According to r²SCAN, interstitial Cl in HfB2 [P6/mmm] (most stable site, Cl next to 2 B) has a minimum Cl-B distance of 1.65 Å and a separation of the chlorine atom from the closest ideal Cl-neighboring boron lattice site of 1.08 Å.